According to mBEEF, the (11-20) surface of HgZnS2 (R3m) (7.9 Å film) (remark: doubtful: it includes the strain energy of another functional's geometry) has an E$_{surf}$ of 0.22 J m-2.

At the HSE level, the (100) surface of TiTa (P4/nmm) (4.9 Å film) (remark: doubtful: it includes the strain energy of another functional's geometry) shows an E$_{surf}$ of 2.04 J m-2.

According to LDA, the (010) surface of Ga2Al3As4Sb (Imm2) (4.1 Å film) (remark: doubtful: it includes the strain energy of another functional's geometry) has an E$_{surf}$ of 0.69 J m-2.

According to PET-OMat-S (machine-learned potential), the (110) face of V$_{2}$NbTa$_{2}$C$_{5}$ (I4/mmm) (4.3 Å slab) has an E$_{surf}$ of 1.34 J m-2.

According to EAM (force field), the (110) surface of Ta3WMo2 (P4/mmm) (6.8 Å film) has an E$_{surf}$ of 2.17 J m-2.

According to HISS, the (100) face of HfPd$_{4}$In$_{3}$ (I4/mmm) (11.6 Å slab) (remark: doubtful: it includes the strain energy of another functional's geometry) has an E$_{surf}$ of 1.23 J m-2.

At the GGA-PBEsol level, the (11$\bar{2}$0) face of LaNiSi$_{2}$ (R$\bar{3}$m) (7.8 Å slab) shows an E$_{surf}$ of 1.36 J m-2.

According to PET-MAD-S 1.6 (machine-learned potential), the (010) face of Sc$_{6}$Sb$_{5}$Te (C2/m) (12.3 Å slab) has an E$_{surf}$ of 1.17 J m-2.

At the Stillinger-Weber (force field) level, the (010) surface of Cd3ZnS3Te (Cm) (10.3 Å film) shows an E$_{surf}$ of 0.78 J m-2.

According to r2SCAN+SOC, the (10$\bar{1}$0) face of Ga$_{5}$AlN$_{3}$As$_{3}$ (P31m) (10.7 Å slab) (remark: doubtful: it includes the strain energy of another functional's geometry) has an E$_{surf}$ of -0.17 J m-2.

At the vdW-DF3-opt2 level, the (101) face of Nb$_{5}$Al$_{3}$ (I4/mcm) (11.3 Å slab) (remark: doubtful: it includes the strain energy of another functional's geometry) shows an E$_{surf}$ of 2.34 J m-2.

At the r²SCAN level, the (100) surface of Cs3H2F (I4/mmm) (8.7 Å film) shows an E$_{surf}$ of 0.23 J m-2.